Calculated properties

Formula	Symmetry	Functional	Exfoliation energy per unit area [meV/Å²]	Exfoliation energy [meV/atom]	Single-layer ionisation potential [eV]	Depth of the monolayer conduction band minimum below the vacuum level [eV]
CrPSe3S	C2/m	r²SCAN+rVV10	16.8	60	5.66	4.90